When Ag replacing Nb (5-fold site) in γ-Nb4N3 (1 in every 20 substituted) is calculated with DFT-HSE06, the substitution energy is 3.7 eV.
We ran AM05 on In replacing Mg in chalcopyrite magnesium germanium diphosphide (1 in every 10 substituted) (remark: doubtful: it includes the strain energy of another functional's geometry) and found that its substitution energy is 1.5 eV.
We ran r2SCAN+rVV10 on Au replacing Ag (10-fold site) in Ag3Te2 in P2 (1 in every 18 substituted) (remark: doubtful: it includes the strain energy of another functional's geometry) and found that its substitution energy is 0.2 eV.
When Al replacing Cd in NaCdSb in P4/nmm (1 in every 8 substituted) is calculated with PET-MAD-S 1.6 (machine-learned potential), the substitution energy is 0.3 eV.